Mg7Sc2 (P-31m, No. 162) / r²SCAN / electronic DOS at the Fermi energy 0.51 per eV per atom
åkermanite-type CoBa2Ge2O7 / r²SCAN+U / average QTAIM charge of Ba 1.65 e / average QTAIM charge of Co 1.37 e / average QTAIM charge of Ge 2.40 e / average QTAIM charge of O -1.35 e